| Formula | Symmetry | Theory | Remark | Electron effective mass [electron masses] |
|---|---|---|---|---|
| CdHgTe4Zn2 | P3m1, No. 156 | TASK | - | 0.11 |
| half-Heusler IrNbSn | - | DFT (r2SCAN) | - | 0.25 |
| InMgS4SnTl | I222, No. 23 | rev-vdW-DF2 | - | 0.34 |
| Ag2CaCl6Sn | R3, No. 146 | DFT (r2SCAN) | - | 2.14 |
| AlIn3P3Sb | Pm, No. 6 | DFT (r2SCAN) | - | 0.10 |
| GeN4Si3 | Pm, No. 6 | hybrid DFT (HSE06) | - | 0.43 |
| Sc2Hf2O7 | C2/m | TM | - | 0.55 |
| Cs2Li2SeTe | P4mm, No. 99 | DFT (r2SCAN) | doubtful: two programs disagree under PBEsol | 0.63 |
| Li6Br2I3Cl | P1 | r2SCAN+D3(BJ) | - | 0.41 |
| Cd3Mg2S2Se3 | Cm, No. 8 | WC | - | 0.14 |
| GePt3Si2TiZr2 | Imm2, No. 44 | DFT (PBEsol) | - | 0.51 |
| AsBe2P3Sn2 | C2, No. 5 | mBJ | - | 0.36 |
| Ba2Se3Sr4Te3 | C2/m, No. 12 | r2SCAN+rVV10 | doubtful | 0.38 |
| Cl6Cs2IrNa | Fm-3m, No. 225 | DFT (r2SCAN) | - | 0.71 |
| BaMg2S3 | P-3m1, No. 164 | mBJ | - | 0.60 |
| MoO6W | R3m, No. 160 | DFT (r2SCAN) | - | 0.88 |
| Au2GeS4Zn | I-4, No. 82 | hybrid DFT (HSE06) | - | 0.13 |
| La2ZnPtO6 | R-3 | DFT (r2SCAN) | - | 1.20 |
| BeGeNa2S2Se2 | C2, No. 5 | HLE17 | - | 2.65 |
| AlMg2NbO6 | I4/m, No. 87 | hybrid DFT (HSE06) | - | 0.39 |
| AlBi3Ga2H3Rb3 | R3, No. 146 | DFT (r2SCAN) | - | 0.03 |
| LaPtBiO6 | P312 | r2SCAN+rVV10 | - | 0.92 |
| HfLiPbRh | F-43m, No. 216 | DFT (r2SCAN) | doubtful | 2.20 |
| CsYSeTe | R3m | DFT (r2SCAN) | - | 0.48 |
| KSScSe | P3m1, No. 156 | mBEEF | doubtful | 1.26 |
| Al3N2O6Sc3 | C2/m, No. 12 | EV93 | - | 1.03 |
| Cl4CuLi3 | R3m, No. 160 | r2SCAN+SOC | - | 0.47 |
| Hg2MgTe4Zn | P3m1, No. 156 | hybrid DFT (HSE06) | - | 0.07 |
| STe2Zn3 | P3m1, No. 156 | MGGAC | - | 0.22 |
| Al3AsPSb | C2221, No. 20 | DFT (PBEsol) | doubtful | 0.30 |
| MgSe3Zn2 | I-4m2, No. 119 | optPBE-vdW | - | 0.12 |
| Cu2In2SSeTe2 | C2, No. 5 | mTASK | - | 0.09 |